Ca₄BiSb₃Se₈F₄ (space group I4mm, tetragonal); rev-vdW-DF2; energy of mixing from CaBiSe2F and CaSbSe2F in the P4/nmm structure: 2.118 meV/atom